DFT results

Q: What does BEEF-vdW on rescaled rev-vdW-DF2 geometries give for subsurface interstitial N under the Ru(10-10) surface (the most weakly bound atom of an adsorbed layer of 4.3 N atoms/nm² (3 per cell), with the others left on the surface, most stable site up to 2.15 Å deep) (remark: the same calculation in rev-vdW-DF2 missed its lab check on pure metals)?
A: The energy relative to N on the surface is 1.51 eV.